r²SCAN run on CoAg2Cu (R3m), (11-20) surface, 5.4 Å film (remark: doubtful) finished: density of states within about 0.2 eV of the Fermi level = 0.475 states/eV per atom, spin polarisation near the Fermi level = -18.18 %
SevenNet-l3i5 (machine-learned potential) run on Fe3Ni4Ga (I4/mmm), (100) surface, 8.8 Å film finished: surface energy = 1.99 J/m²
r²SCAN run on barium zinc oxide (Cmcm, No. 63), neutral zinc monovacancy, 32-atom cell, from the pure elements finished: defect formation energy = 4.87 eV
GGA-PBEsol run on CaPt4P2 (P42/mnm), neutral Pt vacancy, 28-atom cell finished: density of states within about 0.4 eV of the Fermi level = 0.455 states/eV per atom